DFT results

Q: What does r2SCAN give for the (221) surface of Sc2AlSi2 [P4/mbm]?
A: The surface energy is 1.4 J/m2.

Task: estimate the r2SCAN result for Ni2MgLa2(210) [P4/mbm, tetragonal] (ISPIN = 1).
Answer: surface energy 1.0 J/m2

Task: estimate the r2SCAN+rVV10 result for Zr2HfN(041) [Cmc2_1, orthorhombic].
Answer: surface energy 2.3 J/m2

Task: estimate the r2SCAN result for HgK2GeTe4(100) [I-42m, tetragonal].
Answer: surface energy 0.2 J/m2

Task: estimate the r2SCAN result for TlSbTe2(10-14) [R-3m, rhombohedral].
Answer: surface energy 0.2 J/m2

Q: What does r2SCAN+rVV10 give for the (110) surface of ScIr3B [Pm-3m]?
A: The surface energy is 2.7 J/m2.

Task: estimate the r2SCAN result for Sc2ZnO4 spinel(311).
Answer: surface energy 1.5 J/m2

Task: estimate the r2SCAN result for AlCd2AgO4(230) [Pmn2_1, orthorhombic] (remark: perhaps lowered by a distortion).
Answer: surface energy 0.8 J/m2